{"compound": "Mg2Hg2TeSe3", "space_group": "#160", "system": "P substitutional on Se (P_Se) (site 2 of 3), on 1 of 12 sublattice sites", "method": "DFT-LDA", "remark": "doubtful: the moment doesn't fit the electron count, so bands are partly filled on this k-mesh", "total magnetization of the cell [Bohr magnetons]": 0.509, "max. atomic spin moment ms [Bohr magnetons]": 0.087}
{"compound": "TiVSi4", "space_group": "#38", "system": "W substitutional on vanadium (W_V), on 1 of 6 sublattice sites", "method": "GGA-PBEsol", "N(E) within ~0.4 eV of EF [states/eV per atom]": 0.519}
{"compound": "YCu", "system": "slab model of the (110) surface, approximately 7 Å thick", "method": "DFT-LDA", "N(E) within ~0.2 eV of EF [states/eV per atom]": 0.883}
{"compound": "willemite-II Si3N4", "method": "PET-OMat-S (machine-learned potential)", "E_f [eV/atom]": -1.07, "measured": "Si3N4 (β, P63): formation enthalpy -852 kJ/mol"}